When Br6Ce4Si in Pbam is calculated with r2SCAN+U, the Bader volume averaged over Ce sites is 23.3 Å³, the Bader volume averaged over Si sites is 34.6 Å³ and the Bader volume averaged over Br sites is 40.6 Å³. When As2CaGa2 in P63/mmc is calculated with r2SCAN shifted to the HSE06 gap, the calculated blueshift of the absorption onset from the bandgap is 0.61 eV, the direct-transition absorption onset at α = 10 × 10⁴ cm⁻¹ is 2.42 eV, the direct absorption coefficient at 589 nm is 5.2 per μm and the limiting efficiency of a 0.5-micrometre-thick solar cell based on the direct absorption spectrum is 9.4 %. When Cs3O3Sb in P213 is calculated with r2SCAN+rVV10, the K/μ is 2.76, the longitudinal elastic wave velocity (v_l) is 2.58 km s⁻¹, the shear wave velocity is 1.28 km s⁻¹, the mean sound velocity v_m is 1.43 km s⁻¹, the characteristic Debye temperature Θ is 143 K and the lower limit of lattice thermal conductivity is 0.32 W/m-K. We ran r2SCAN+rVV10 on AsSe2Ti2 in R-3m and found that its color coordinate L* is 67, its a* is 1, its b* value is -5 and its metric chroma C*_ab is 5. When Mn2Ga2Se5 in P-3m1 is calculated with r2SCAN+rVV10 shifted to the HSE06 gap, the ordinary refractive index at 589 nm is 2.93 and the n_c(589 nm) is 3.38. We ran r2SCAN+rVV10 on CoNiTe2 in Ibam and found that its magnetic moment is 0.00 μ_B/atom. When Fr4PtS in P4/mmm is calculated with r2SCAN shifted to the HSE06 gap, the ordinary refractive index at 589 nm is 2.43 and the n_c(589 nm) is 2.39. We ran r2SCAN+rVV10 on AgF2 in Immm and found that its distance between the nearest silver and fluorine atoms is 2.12 Å. We ran r²SCAN on La2Mg5Y in I4/mmm and found that its formation energy from the elements is -0.10 eV atom⁻¹. When Ag6SnTe4 in Fmm2 is calculated with r2SCAN+rVV10, the G is 13.0 GPa, the modulus of elasticity is 36.1 GPa, the Poisson's ratio ν is 0.38, the calculated density is 7.69 g/cm3, the bulk modulus B is 50.6 GPa and the Ranganathan–Ostoja-Starzewski anisotropy index is 0.22. When C6H4CaN2O5 in P21/c is calculated with r2SCAN+rVV10 shifted to the HSE06 gap, the long-wavelength refractive index is 1.71, the high-frequency dielectric constant ε_∞ is 2.94, the real refractive index (589 nm) is 1.75, the zero-frequency electronic birefringence Δn(0) is 0.297, the birefringence at 589 nm is 0.330 and the reciprocal dispersive power is 27. We ran r2SCAN+U on Pb2VO(SeO3)3 in P21/c and found that its Bader volume averaged over Pb sites is 22.0 Å³, its Bader volume averaged over V sites is 7.3 Å³, its Bader volume averaged over Se sites is 14.5 Å³ and its Bader volume averaged over O sites is 14.3 Å³.